Within HSE06, Lu substituting for Y in Y2ScGa9 (P4/mmm) (1 in 4) is found to have a substitution energy of 0.23 eV. A (010)-oriented surface of ytterbium(II) bromide (YbBr$_2$) (Pnnm, #58) (slab thickness = 6.8 Å) was studied in HSE06, where its surface energy equals 0.22 J/m². Within HSE06, a (110)-oriented surface of TiRu$_3$RhAl$_3$ (P4mm, #99) (slab thickness = 10.6 Å) is found to have a calculated band gap of 0.00 eV. Ti$_4$CoIr$_3$As$_4$ (P$\bar{4}$3m, #215) was studied in PBEsol, where its volume equals 16.2 Å³ per atom. The Ga$_{Ir}^{0}$ defect in Mn$_2$IrCo$_3$Ga$_2$ (P$\bar{4}$m2, #115) (32-atom simulation cell, with respect to the elemental phases) was studied in PBEsol, where its defect formation energy equals 0.93 eV. Within SCAN, a (100)-oriented surface of actinium oxychloride (AcOCl) (P4/nmm, #129) (slab thickness = 10.5 Å) (remark: doubtful: it includes the strain energy of another functional's geometry) is found to have a surface energy of 0.81 J/m². A neutral Al vacancy in Ga2AlP3 (Cc) (48-atom cell) was studied in HSE06, where its calculated widest gap near the Fermi level equals 1.242 eV, its calculated gap between filled and empty levels equals 0.280 eV and its largest spin moment on one atom equals 0.410 μB. Within PET-MAD-S 1.6 (machine-learned potential), Tl$_4$SSe (P$\bar{1}$, #2) is found to have a bulk modulus of 18 GPa.